Calculated properties

crystal; case; functional; remark; result
amorphous SiO2 with a surface Si-CH3 density of 4.1 nm⁻²; "C atom (in a molecule with no bond to the surface; bonded to H and 2 C; one of 5 alike) of intact adsorbed benzaldehyde, coverage = 0.69/nm2"; HSE06 ΔSCF on r²SCAN+rVV10 geometries; "its lab check passed, but had no case like this; one small patch, and a learned potential made the glass; at best metastable, as a reacted form is lower"; core-level C 1s binding energy (from the vacuum level of the adsorbate-free surface, calibrated to one measured line) 289.70 eV
Ru(0001) surface with a monolayer of hydrogen adsorbed at fcc hollow sites; "C atom (in C2H3; bonded to H and C, and to 3 Ru of the surface) of reacted C2H2 (turned into C2H3 (with H from the slab, on Ru)), coverage = 0.99/nm2"; RPBE ΔSCF on r²SCAN+rVV10 geometries; other products may be lower; core-level C 1s binding energy (from the Fermi level, calibrated to one measured line) 283.97 eV
bare (-111) surface of monoclinic HfO2; "C atom (in C2H6N; bonded to 3 H and N; C-N 1.46 Å) of reacted SiMe2(NMe2)2 (split into C4H12NSi (on Hf and O) and C2H6N (on Hf)), coverage = 0.76/nm2"; r²SCAN ΔSCF on r²SCAN+rVV10 geometries; "its lab check passed, but had no case like this; other products may be lower"; core-level C 1s binding energy (from the vacuum level of the adsorbate-free surface, calibrated to one measured line) 290.22 eV
Mo(110) surface with a 1/2 ML (2×1) oxygen overlayer in threefold sites; "C atom (bonded to 2 H, C and Al; C-C 1.53 Å, C-Al 1.97 Å) of intact adsorbed AlEt3, coverage = 0.89/nm2"; PBEsol ΔSCF on r²SCAN+rVV10 geometries; "its lab check passed, but had no case like this; at best metastable, as a reacted form is lower"; core-level C 1s binding energy (from the Fermi level, calibrated to one measured line) 283.30 eV
bare a-Al2O3; "C atom (in CH3; bonded to 3 H, and to Al of the surface) of reacted AlMe3 (split into C2H6Al (on Al and O) and CH3 (on Al)), coverage = 0.90/nm2"; r²SCAN ΔSCF on r²SCAN+rVV10 geometries; "its lab check passed, but had no case like this; one small patch, and a learned potential made the glass; other products may be lower"; core-level C 1s binding energy (from the vacuum level of the adsorbate-free surface, calibrated to one measured line) 288.78 eV